Crystal & Case & Method & Remark & Result \\
\hline
Si(110), with one H on each top Si atom, then modified (added H: 4.8 per nm²) & recoil ejection of SiH3 from the surface, kick along the outward normal to the group SiH3 as a whole, which has 1 Si-Si bond to the surface and whose Si lies 0.97 Å below the highest atom, 1.25 nm² cell at 0 K & r²SCAN+rVV10 on r²SCAN geometries & the same calculation in r2SCAN missed its lab check on differences between elements' cohesive energies & frozen-atom removal energy (to take neutral SiH3 far away with every atom frozen) 3.05 eV \\
amorphous SiO2 with 2.1 OSiMe3 and 2.1 OH per nm² & recoil ejection of H from the surface, kick along the outward normal to the H atom, which has 1 H-C bond to the surface and is outermost, 1.45 nm² cell at 0 K & r2SCAN & not checked against measurements; a learned potential made the glass & frozen-atom removal energy (to take neutral H far away with every atom frozen) 4.80 eV \\
initially adsorbate-free Ru(0001) slab with Cl added at an areal density of 4.0 nm⁻² & recoil ejection of Cl from the surface, kick along the outward normal to the Cl atom, which has 3 Cl-Ru bonds to the surface and is outermost, 0.76 nm² cell at 0 K & r²SCAN+rVV10 on r²SCAN geometries & the same calculation in r2SCAN missed its lab check on differences between elements' cohesive energies & frozen-atom removal energy (to take neutral Cl far away with every atom frozen) 4.11 eV \\
initially bare monoclinic HfO2(-111), then modified (O replaced by 2 F: 5.3 per nm²) & recoil ejection of HfF from the surface, kick along the outward normal to the group HfF as a whole, which has 3 Hf-O and 4 Hf-F bonds to the surface and whose Hf lies 1.86 Å below the highest atom, 1.31 nm² cell at 0 K & r2SCAN & not checked against measurements & frozen-atom removal energy (to take neutral HfF far away with every atom frozen) 20.70 eV \\
β-Si3N4(0001) with 6.0 F and 6.0 NH per nm² & recoil ejection of H from the surface, kick along the outward normal to the H atom, which has 1 H-N bond to the surface and lies 0.45 Å below the highest atom, 1.50 nm² cell at 0 K & RPBE on r²SCAN geometries & not checked against measurements & frozen-atom removal energy (to take neutral H far away with every atom frozen) 4.76 eV \\
bare GaN(10-10) slab & recoil ejection of N from the surface, kick 25° from the outward normal at a random open azimuth to the N atom, which has 3 N-Ga bonds to the surface and is outermost, 0.99 nm² cell at 0 K & r²SCAN+rVV10 on r²SCAN geometries & not checked against measurements & frozen-atom removal energy (to take neutral N far away with every atom frozen) 6.99 eV \\
bare GaP(110) slab & recoil ejection of P from the surface, kick along the outward normal to the P atom, which has 3 P-Ga bonds to the surface and lies 0.01 Å below the highest atom, 1.25 nm² cell at 0 K & HSE06 on r²SCAN geometries & not checked against measurements & frozen-atom removal energy (to take neutral P far away with every atom frozen) 6.28 eV \\
monolayer of MoS2 & recoil ejection of S from the surface, kick along the outward normal to the S atom, which has 3 S-Mo bonds to the surface and is outermost, 1.40 nm² cell at 0 K & RPBE on r²SCAN geometries & not checked against measurements & frozen-atom removal energy (to take neutral S far away with every atom frozen) 5.38 eV \\
Si0.5Ge0.5(100), with OH on each dimer's Si and H on its Ge, on alternate sides of the row & recoil ejection of OH from the surface, kick along the outward normal to the group OH as a whole, which has 1 O-Si bond to the surface and whose O lies 0.57 Å below the highest atom, 1.22 nm² cell at 0 K & PBEsol on r²SCAN geometries & not checked against measurements & frozen-atom removal energy (to take neutral OH far away with every atom frozen) 5.06 eV \\
clean (100) surface of germanium with buckled dimers in a p(2×2) arrangement & recoil ejection of Ge from the surface, kick along the outward normal to the Ge atom, which has 3 Ge-Ge bonds to the surface and is outermost, 1.28 nm² cell at 0 K & r2SCAN & this method missed its lab check on differences between elements' cohesive energies & frozen-atom removal energy (to take neutral Ge far away with every atom frozen) 5.15 eV \\
initially bare TiN(100), then modified (added Cl: 5.6 per nm²) & recoil ejection of Cl from the surface, kick along the outward normal to the Cl atom, which has 1 Cl-Ti bond to the surface and is outermost, 0.71 nm² cell at 0 K & r²SCAN+rVV10 on r²SCAN geometries & not checked against measurements & frozen-atom removal energy (to take neutral Cl far away with every atom frozen) 4.40 eV \\
bare amorphous InGaZnO4 & recoil ejection of O from the surface, kick along the outward normal to the O atom, which has 1 O-In and 1 O-Ga bonds to the surface and is outermost, 1.16 nm² cell at 0 K & r2SCAN & not checked against measurements; a learned potential made the glass & frozen-atom removal energy (to take neutral O far away with every atom frozen) 5.57 eV \\